{"formula": "monoclinic TlBeBr3", "sg": "C2/m", "xc": "LDA", "hole effective mass m_h* harmonically averaged over directions [m0]": 1.616}
{"formula": "cubic HfCa6O8", "sg": "Fm-3m", "xc": "mBJ", "hole effective mass m_h* harmonically averaged over directions [m0]": 1.957}
{"formula": "rhombohedral Na2TeI6", "sg": "R-3", "xc": "r²SCAN+D3(BJ)", "remark": "doubtful", "hole effective mass m_h* harmonically averaged over directions [m0]": 1.385}
{"formula": "rhombohedral Al4InP3Sb2", "sg": "R3m", "xc": "r²SCAN", "hole effective mass m_h* harmonically averaged over directions [m0]": 0.257}
{"formula": "monoclinic antimony(III) sulfide", "sg": "P21/m", "xc": "r²SCAN+D3(BJ)", "hole effective mass m_h* harmonically averaged over directions [m0]": 0.276}
{"formula": "tetragonal Sr4RbCs3Sb4", "sg": "I4mm", "xc": "r²SCAN", "hole effective mass m_h* harmonically averaged over directions [m0]": 0.970, "shear modulus (VRH average) [GPa]": 7.10, "Young's modulus E in the Hill approximation [GPa]": 18.58, "mixing energy relative to RbSrSb and CsSrSb in the P4/nmm structure [meV per atom]": 1.311, "isotropic Poisson ratio (VRH)": 0.309, "v_L (polycrystal) [km s⁻¹]": 2.592}
{"formula": "orthorhombic CdPb2SSe2", "sg": "Imm2", "xc": "r²SCAN", "remark": "doubtful", "hole effective mass m_h* harmonically averaged over directions [m0]": 0.306}
{"formula": "tetragonal Ac4O4Br3Cl", "sg": "I4mm", "xc": "LDA", "hole effective mass m_h* harmonically averaged over directions [m0]": 0.734}
{"formula": "orthorhombic HgBe3Te2S2", "sg": "Cmm2", "xc": "WC", "hole effective mass m_h* harmonically averaged over directions [m0]": 0.237, "shear modulus (VRH average) [GPa]": 30.97, "Young's modulus E in the Hill approximation [GPa]": 80.30, "highest zone-center phonon frequency of the computed cell [cm^-1]": 529.5, "isotropic Poisson ratio (VRH)": 0.297, "v_L (polycrystal) [km s⁻¹]": 4.418}
{"formula": "monoclinic Mg2Ge2PAs3", "sg": "C2", "xc": "GLLB-SC", "hole effective mass m_h* harmonically averaged over directions [m0]": 0.254}
{"formula": "cubic TaAu3S4", "sg": "P-43m", "xc": "EV93", "hole effective mass m_h* harmonically averaged over directions [m0]": 0.569}
{"formula": "CdI2-type hafnium(IV) selenide", "case": "sheet, 2 layers", "xc": "r²SCAN+D3(BJ)", "hole effective mass m_h* harmonically averaged over directions [m0]": 0.199}